## wurtzite AlN [P63mc], V(N)–Mg(Al), charge +1, spin 1/2, about Cs symmetry
HSE06 hybrid DFT results
net unpaired spin on all aluminum atoms combined: 0.57 electrons
net unpaired spin on all magnesium atoms combined: 0.15 electrons
net unpaired spin on all nitrogen atoms combined: 0.27 electrons